First-principles data

dissociation of adsorbed cyclo[C(CH2CH3)(SiI3)CHCHCHCH] into adsorbed EtCp and SiI3 on the Si-terminated IrSi(011) surface (lattice parameters b < a < c) by RPBE//rev-vdW-DF2 (remark: not checked against measurements) => reaction energy E_rxn, non-interacting separate adsorbates -1.22 eV
amorphous Si3N4 with 4.3 NH2 and 4.3 NH per nm², reaction C6H4N3* + H* → benzotriazole at a full inhibitor layer of benzotriazole (bound by benzotriazole + NH2* → C6H4N3* + NH3; 3.4 per nm²), 1.16 nm² cell by optB88-vdW//r2SCAN+rVV10 (remark: r2SCAN+rVV10 missed its lab check on layers' densities and losses; its edge-sharing tetrahedra may be unusually reactive; one patch of a glass that a learned potential made; the slab has a lower form) => reaction energy to the adsorbed products 3.20 eV, overall reaction energy to the desorbed, non-interacting products 3.74 eV, energy required to desorb the gaseous product 0.54 eV
bare Ru(0001), reaction SiMe2(NMe2)2 → SiMe2(NMe2)* + NMe2* (SiMe2(NMe2)2 = bis(dimethylamino)dimethylsilane), 1.01 nm² cell by rev-vdW-DF2//r2SCAN+rVV10 (remark: not checked against measurements) => adsorbed-product state energy with respect to the isolated reactants -1.92 eV
(2×1)-reconstructed Si0.5Ge0.5(100) with each dimer atom capped by one H, reaction Ge-H* + SiH2Cl2 → Ge-SiH2Cl* + HCl, slab cell with a surface area of 1.22 nm² by rev-vdW-DF2//r2SCAN+rVV10 (remark: not checked against measurements; one random arrangement of the alloy) => adsorbed-product state energy with respect to the isolated reactants 0.29 eV, reaction energy between isolated reactants and isolated products 0.44 eV, energy required to desorb the gaseous product 0.15 eV
clean Si(001)-2x1, As top layer, reaction Bi (adatom) + As (top layer) → Bi (top layer) + As (adatom) (an adatom's exchange into the top layer), lateral cell area of 2.36 nm² by rev-vdW-DF2//r2SCAN+rVV10 (remark: not checked against measurements) => reaction energy 0.71 eV, ΔEr (product at best site found) 0.55 eV
elementary step cyclo[CCH2CH2CHCH(O)CH2CH2CH]* → cyclo[CCCH2CH2CH(O)CHCH2CH2]* + H* on the Ir(211) surface by rev-vdW-DF2 (remark: not checked against measurements) => reaction energy E_rxn, non-interacting separate adsorbates -0.59 eV
reaction AlH2(Me-amd)* → AlH(Me-amd)* + H* on Al/Ir-terminated IrAl(110), Me-amd: N,N'-dimethylacetamidinate by optB88-vdW//rev-vdW-DF2 (remark: this method puts whole depositions too far uphill; a bond is so stretched that an adsorbate may be little more than its pieces) => reaction energy E_rxn, non-interacting separate adsorbates -0.16 eV
loss of one H atom from adsorbed CH3NH to the Co(0001) surface, leaving CH2NH* and H* by optB88-vdW//rev-vdW-DF2 (remark: not checked against measurements) => reaction energy E_rxn, non-interacting separate adsorbates 0.00 eV